Simulation summary

At the PBEsol level, Mn2InB2 (space group Cmmm) shows a unit-cell edge length a of 2.861 Å, a b-axis length of 12.41 Å, a lattice constant c of 2.864 Å, a mass density of 8.048 g/cc, a mean nearest-neighbour distance of 2.060 Å and a shortest interatomic distance of 1.730 Å.